DFT results

r2SCAN run on LaNiC2 (space group Cmcm) finished: density = 6.64 g/cm³, cohesive energy = 6.30 eV/atom, states at Fermi level = 0.46 per eV per atom
r2SCAN+D4 run on N2S3O·H2O (space group P1) finished: density = 2.03 g/cm³, energy above competing phases = 328 meV/atom